First-principles data

Task: estimate the r2SCAN+U result for Bi2MnInO6 (P1).
Answer: electrons per atom (filled shells, In 5s) 0.5, band centre from the valence band top (filled shells, In 5s) -5.86 eV, electrons per atom (filled shells, In 5p) 0.7, band centre from the valence band top (filled shells, In 5p) -4.33 eV, electrons per atom (filled shells, O 2p) 5.0 and band centre from the valence band top (filled shells, O 2p) -3.02 eV

Q: What does r2SCAN+rVV10 give for Sr2Sb2O2Te3 (C2/m)?
A: The electrons per atom (filled shells, Te 5s) is 1.8, the band centre from the valence band top (filled shells, Te 5s) is -11.34 eV, the electrons per atom (filled shells, Te 5p) is 4.7 and the band centre from the valence band top (filled shells, Te 5p) is -2.69 eV.

Task: estimate the r2SCAN result for Zr₂Ir₂Ga (Immm, no. 71).
Answer: electrons per atom (filled shells, Ga 4p) 2.4 and band centre from the Fermi level (filled shells, Ga 4p) -3.61 eV

Task: estimate the r2SCAN+rVV10 result for Li2InSbBr6 (R-3).
Answer: electrons per atom (filled shells, In 5s) 1.9, band centre from the valence band top (filled shells, In 5s) -2.79 eV, electrons per atom (filled shells, In 5p) 0.8, electrons per atom (filled shells, Sb 5s) 2.0, band centre from the valence band top (filled shells, Sb 5s) -8.35 eV and electrons per atom (filled shells, Sb 5p) 2.1

Task: estimate the r2SCAN+rVV10 result for YSb₃S₆ (P2₁/m, no. 11).
Answer: electrons per atom (filled shells, Y 4d) 1.8, electrons per atom (filled shells, Sb 5s) 1.9, band centre from the valence band top (filled shells, Sb 5s) -8.43 eV, electrons per atom (filled shells, Sb 5p) 2.4, electrons per atom (filled shells, S 3p) 4.6 and band centre from the valence band top (filled shells, S 3p) -2.83 eV

Task: estimate the r2SCAN result for La₃Au₄Si₄ (Immm, no. 71).
Answer: electrons per atom (filled shells, La 5d) 2.2, band centre from the Fermi level (filled shells, La 5d) -2.50 eV, electrons per atom (filled shells, La 4f) 0.2, band centre from the Fermi level (filled shells, La 4f) -2.04 eV, electrons per atom (filled shells, Au 5d) 9.5 and band centre from the Fermi level (filled shells, Au 5d) -5.36 eV

Task: estimate the r2SCAN result for LaPd10Cu2 (Fmmm).
Answer: electrons per atom (filled shells, Cu 3d) 9.7 and band centre from the Fermi level (filled shells, Cu 3d) -2.26 eV

Task: estimate the r2SCAN+rVV10 result for C₁₄H₁₈ClCuN₄S₂ (P-1, no. 2).
Answer: electrons per atom (filled shells, C 2p) 2.6, band centre from the valence band top (filled shells, C 2p) -6.15 eV, electrons per atom (filled shells, S 3p) 4.4, band centre from the valence band top (filled shells, S 3p) -2.90 eV, electrons per atom (filled shells, Cl 3p) 5.7 and band centre from the valence band top (filled shells, Cl 3p) -2.88 eV

Task: estimate the r2SCAN result for Mo₃RuBe₈ (P3m1, no. 156).
Answer: electrons per atom (filled shells, Mo 4d) 5.1, band centre from the Fermi level (filled shells, Mo 4d) -2.70 eV, electrons per atom (filled shells, Ru 4d) 7.1 and band centre from the Fermi level (filled shells, Ru 4d) -3.27 eV

Q: What does r2SCAN give for LaYF6 (P42/m)?
A: The electrons per atom (filled shells, F 2p) is 5.5 and the band centre from the valence band top (filled shells, F 2p) is -1.14 eV.

Task: estimate the r2SCAN+rVV10 result for Rb₆Au₂H₃Br (C2/m, no. 12).
Answer: electrons per atom (filled shells, Br 4p) 5.8 and band centre from the valence band top (filled shells, Br 4p) -3.37 eV

Q: What does r2SCAN+rVV10 give for C12H8Br2CoN4 (P-1)?
A: The electrons per atom (filled shells, Co 3d) is 7.3, the band centre from the valence band top (filled shells, Co 3d) is -2.07 eV, the electrons per atom (filled shells, C 2p) is 2.5, the band centre from the valence band top (filled shells, C 2p) is -5.70 eV, the electrons per atom (filled shells, N 2p) is 3.4 and the band centre from the valence band top (filled shells, N 2p) is -4.43 eV.

Q: What does r2SCAN give for Sc₃NiSi₃ (C2/m, no. 12)?
A: The electrons per atom (filled shells, Sc 3d) is 1.9, the band centre from the Fermi level (filled shells, Sc 3d) is -1.95 eV, the electrons per atom (filled shells, Ni 3d) is 8.9, the band centre from the Fermi level (filled shells, Ni 3d) is -2.36 eV, the electrons per atom (filled shells, Si 3p) is 3.2 and the band centre from the Fermi level (filled shells, Si 3p) is -3.20 eV.

Task: estimate the r2SCAN result for LiSrGdS₃ (C2/m, no. 12).
Answer: electrons per atom (filled shells, Gd 5d) 1.8, electrons per atom (filled shells, Gd 4f) 7.1, band centre from the valence band top (filled shells, Gd 4f) -4.01 eV, electrons per atom (filled shells, S 3p) 5.1 and band centre from the valence band top (filled shells, S 3p) -1.63 eV

Q: What does r2SCAN give for Y3HfAs4 (Cmmm)?
A: The electrons per atom (filled shells, Y 4d) is 2.0, the electrons per atom (filled shells, Hf 5d) is 2.8, the electrons per atom (filled shells, As 4s) is 1.5, the band centre from the Fermi level (filled shells, As 4s) is -11.29 eV, the electrons per atom (filled shells, As 4p) is 3.9 and the band centre from the Fermi level (filled shells, As 4p) is -3.24 eV.

Task: estimate the r2SCAN+rVV10 result for ordered Cs₀.₂₅K₀.₂₅Na₀.₅I (P2/m, no. 10).
Answer: electrons per atom (filled shells, Cs 5p) 6.0, band centre from the valence band top (filled shells, Cs 5p) -6.98 eV, electrons per atom (filled shells, K 3p) 6.0, band centre from the valence band top (filled shells, K 3p) -12.68 eV, electrons per atom (filled shells, I 5p) 5.7 and band centre from the valence band top (filled shells, I 5p) -0.73 eV